Calculated properties

When the (010) surface of Sb2SeTe2 (Pm) (10.5 Å film) is calculated with rSCAN, the electron affinity is 4.70 eV.